Task: estimate the r2SCAN result for RbAgTl2BrCl3 [Pm].
Answer: formation enthalpy -1.3 eV per atom

Task: estimate the PBEsol result for MgPd5As [P4/mmm].
Answer: formation enthalpy -0.5 eV per atom